Calculated properties

PET-OMAD-S (machine-learned potential) run on orthorhombic silver selenide (Pnma) finished: polycrystalline shear modulus in the Voigt-Reuss-Hill approximation = 15.93 GPa, Hill Young's modulus EH = 44.50 GPa, energy relative to the P212121 phase = 19.94 meV atom⁻¹, polycrystalline Poisson's ratio ν (Hill average) = 0.397, polycrystalline longitudinal elastic wave velocity vl = 3.330 km s⁻¹, transverse acoustic velocity vT in polycrystalline form = 1.378 km s⁻¹
N12 run on In3Al3NP5 (P3m1) finished: polycrystalline shear modulus in the Voigt-Reuss-Hill approximation = 42.77 GPa, Hill Young's modulus EH = 110.1 GPa, C11 = 149.5 GPa, C12 = 56.74 GPa, C13 = 48.74 GPa, C33 = 171.0 GPa